Calculated properties

Calculations on AgGa5Se8 (silver gallium selenide) in P1 with r2SCAN+rVV10 yield an enthalpy of formation of -0.64 eV per atom.
Calculations on Sc3Zr6C8 (scandium zirconium carbide) in R-3 with r2SCAN meta-GGA yield an enthalpy of formation of -0.83 eV per atom.
With GGA-PBEsol, we obtain for Rb3Zr2I7 (rubidium zirconium iodide) in C2/c an enthalpy of formation of -1.18 eV per atom.
With r2SCAN+U, we obtain for MnGaSbO6 in P42nm an enthalpy of formation of -1.88 eV per atom.
Calculations on NaPd4Si4 (sodium palladium silicide) in I422 with r2SCAN meta-GGA yield an enthalpy of formation of -0.52 eV per atom.
Calculations on VRe3C2 (vanadium rhenium carbide) in P63/mmc with GGA-PBEsol yield an enthalpy of formation of -0.19 eV per atom.
With r2SCANh, we obtain for Ag15Ge2P15N32 in P1 an enthalpy of formation of -0.16 eV per atom.
Calculations on Mg4Po3Se in I-42m with r2SCAN meta-GGA yield an enthalpy of formation of -0.94 eV per atom.
With r2SCAN meta-GGA, we obtain for TaNi5Pb2 in I4/mmm an enthalpy of formation of -0.11 eV per atom.
With r2SCAN meta-GGA, we obtain for CuHf8C4S8 in P3m1 an enthalpy of formation of -1.38 eV per atom.
Calculations on HoAlTeO6 in P312 with r2SCAN+rVV10 yield an enthalpy of formation of -2.67 eV per atom.
Calculations on LiPd6Pb intermetallic in P63/mmc with r2SCAN meta-GGA yield an enthalpy of formation of -0.24 eV per atom.
With r2SCAN meta-GGA, we obtain for Sc2Hf2ZrGe3 (scandium hafnium zirconium germanide) in Cmcm an enthalpy of formation of -0.82 eV per atom.
With r2SCAN+rVV10, we obtain for Zn11SnTe8Se4 in P1 an enthalpy of formation of -0.55 eV per atom.
With r2SCAN meta-GGA, we obtain for TaVAuC (tantalum vanadium gold carbide) in P-3m1 an enthalpy of formation of -0.45 eV per atom.
In experiments on BiOBr (P4/nmm), the formation enthalpy is -297 kJ/mol, or -1.03 eV/atom. Calculations on tetragonal BiOBr in P4/nmm with r2SCAN+D4 yield an enthalpy of formation of -1.28 eV per atom.
Calculations on NaYMg2S4 (sodium yttrium magnesium sulfide) in P2/c with r2SCAN meta-GGA yield an enthalpy of formation of -1.88 eV per atom.
Calculations on Pb2Zr9N8 (lead zirconium nitride) in P-3m1 with r2SCAN meta-GGA yield an enthalpy of formation of -1.64 eV per atom.
Calculations on Na25ZrNb7O32 in P1 with r2SCAN meta-GGA yield an enthalpy of formation of -2.41 eV per atom.
With r2SCAN+rVV10, we obtain for ZnGa2Cl4 (zinc gallium chloride) in P21/c an enthalpy of formation of -1.03 eV per atom.
Calculations on NaLiSn2N2 (sodium lithium tin nitride) in Pmc21 with r2SCAN+rVV10 yield an enthalpy of formation of -0.26 eV per atom.
With r2SCAN meta-GGA, we obtain for V7Te (vanadium telluride) in Im-3m an enthalpy of formation of -0.02 eV per atom.
Calculations on Pt8Sb (platinum antimonide) in P-3m1 with r2SCAN meta-GGA yield an enthalpy of formation of -0.08 eV per atom.
Calculations on BiVO4 (bismuth vanadium tetraoxide) in P-4 with r2SCAN meta-GGA yield an enthalpy of formation of -2.09 eV per atom.